We ran r²SCAN on near-interfacial V_O defect containing 2 added F atoms, a-Al<sub>2</sub>O<sub>3</sub> on a-InGaZnO<sub>4</sub> (in the amorphous Al<sub>2</sub>O<sub>3</sub>, 2.0 Å away from interface 1) (remark: one site in one model; a lower structure may be missing; not checked against measurements) and found that its defect passivation energy, F<sub>2</sub> molecule reference, mid-gap Fermi level of amorphous InGaZnO<sub>4</sub> (negative = energy released) is -6.68 eV and its energy of the passivation reaction with 2 HF that releases H<sub>2</sub> (negative = exothermic), E<sub>F</sub> at midgap of amorphous InGaZnO<sub>4</sub> is -1.04 eV.
When an O vacancy with added F near the interface of amorphous SiO2 on amorphous InGaZnO4 (model 2) (6.6 Å into the amorphous InGaZnO4 from interface 1) is calculated with r²SCAN (remark: one site in one model; a nearby site is lower; a lower state of another sort isn't counted; a lower structure may be missing; not checked against measurements), the defect passivation energy, F<sub>2</sub> molecule reference, mid-gap Fermi level of amorphous InGaZnO<sub>4</sub> (negative = energy released) is -4.74 eV and the defect passivation energy using HF precursor, 1/2 H<sub>2</sub> released, mid-gap Fermi level of amorphous InGaZnO<sub>4</sub> (negative = energy released) is -1.92 eV.